Calculated properties

Task: estimate the rev-vdW-DF2 result for Ge4Sb2Te7 in R-3m.
Answer: formation enthalpy -0.1 eV/atom
Measurements on Ge4Sb2Te7 (R-3m) find a formation enthalpy of -134.9 kJ/mol, or -0.10755 eV/atom (layered tetradymite-like, 298 K, silver-saturated, extrapolated from 455-505 K, EMF of galvanic cells).

Q: What does DFT (LDA) give for Ca3OZn in No. 221?
A: The formation enthalpy is -1.4 eV/atom.

Task: estimate the AM05 result for BaO8Pb5Zr in No. 71 (remark: doubtful: it includes the strain energy of another functional's geometry).
Answer: formation enthalpy -1.7 eV/atom

Task: estimate the DFT (LDA) result for AlVW in No. 156.
Answer: formation enthalpy -0.1 eV/atom

Q: What does DFT (LDA) give for IrNiCu3Al5 in P4mm (remark: doubtful: it includes the strain energy of another functional's geometry)?
A: The formation enthalpy is -0.5 eV/atom.

Task: estimate the DFT-r2SCAN result for NiTi3 in No. 223.
Answer: formation enthalpy -0.2 eV/atom

Task: estimate the DFT-r2SCAN result for C2InSiZr4 in No. 187.
Answer: formation enthalpy -0.9 eV/atom

Q: What does DFT-PBEsol give for AuCoIn2 in P3m1?
A: The formation enthalpy is 0.3 eV/atom.

Q: What does DFT-r2SCAN give for MgHg4Zn2Te7 in Imm2?
A: The formation enthalpy is -0.4 eV/atom.

Q: What does SevenNet-l3i5 (machine-learned potential) give for AgAsCa in No. 186?
A: The formation enthalpy is -0.8 eV/atom.

Task: estimate the OFR2 result for Mo3Nb4W in No. 139 (50% unlike-species pairs, I4/mmm ordering) (remark: doubtful: it includes the strain energy of another functional's geometry).
Answer: formation enthalpy -0.1 eV/atom

Q: What does GAM give for TaNiSi in Pnma?
A: The formation enthalpy is -1.0 eV/atom.

Task: estimate the DFT-HSE06 result for HfPoSe4 in No. 10 (remark: doubtful: it includes the strain energy of another functional's geometry).
Answer: formation enthalpy -0.8 eV/atom

Task: estimate the GAM result for Cd8SSe2Te5 in No. 25 (remark: doubtful: it includes the strain energy of another functional's geometry).
Answer: formation enthalpy -0.4 eV/atom

Q: What does vdW-DF-C09 give for Au2PdSn4 in No. 166?
A: The formation enthalpy is -0.2 eV/atom.

Task: estimate the DFT-PBEsol result for CaCrH6 in R-3.
Answer: formation enthalpy 0.0 eV/atom

Q: What does DFT-r2SCAN give for AgCu7 in No. 10 (remark: doubtful: it includes the strain energy of another functional's geometry)?
A: The formation enthalpy is 0.1 eV/atom.

Task: estimate the DFT (LDA) result for Al3Ca2MgNi4 in No. 115 (remark: doubtful: it includes the strain energy of another functional's geometry).
Answer: formation enthalpy -0.3 eV/atom

Task: estimate the vdW-DF2 result for Au3In2PdSn3 in No. 156 (remark: doubtful: it includes the strain energy of another functional's geometry).
Answer: formation enthalpy 0.0 eV/atom

Q: What does SevenNet-l3i5 (machine-learned potential) give for ZnGaAlSe3Te in P1?
A: The formation enthalpy is -0.7 eV/atom.

Task: estimate the DFT-r2SCAN result for AsLi3O4 in No. 218.
Answer: formation enthalpy -2.0 eV/atom
Experimentally, AsLi3O4 (Pmn21) has a formation enthalpy of -1702.4 kJ/mol (298.15 K).

Task: estimate the DFT-r2SCAN result for Al5As2N2Sb in No. 160.
Answer: formation enthalpy -0.4 eV/atom

Task: estimate the PET-MAD-S 1.6 (machine-learned potential) result for Cs3Au2I in C2/m (C2/m order).
Answer: formation enthalpy -0.8 eV/atom

Task: estimate the MACE-MPA-0 (machine-learned potential) result for AlB2InSb4 in No. 121 (remark: doubtful: it relaxed to a cell whose proportions differ from the given one's by over 8%).
Answer: formation enthalpy 0.3 eV/atom